First-principles data

- cubic Y2O3, oxygen divacancy, charge +1, spin 1/2, about C2 symmetry, nucleus: O with 4 Y at 2.24 to 2.32 Å, 4.5 Å from the atom with the most spin, mean of 2 alike: HSE06 isotropic ¹⁷O hyperfine coupling a -6.68 MHz, axial ¹⁷O hyperfine coupling b (A∥ = a + 2b) -1.65 MHz, quadrupole coupling eQVzz/h of ¹⁷O -0.59 MHz, field-gradient asymmetry η 0.86, net spin on the atom (in its Voronoi cell) 0.026 electrons, net s spin on the atom (in its PAW sphere) 0.001 electrons